tetragonal MoRhCu$_{2}$ in P4/mmm, no. 123
functional: SG4
lowest zone-center optical phonon frequency (negative if imaginary): 138.4 1/cm